Task: estimate the SevenNet-l3i5 (machine-learned potential) result for PbMn$_{2}$O$_{6}$ [P$\bar{3}$1m] (remark: not the ground state).
Answer: lowest zone-centre optic mode frequency (negative when imaginary) 127.7 cm^-1

Task: estimate the HSE06 result for TaIrRhZn [I-4m2] (+1.5% uniaxial strain along [001]).
Answer: lowest zone-centre optic mode frequency (negative when imaginary) 131.0 cm^-1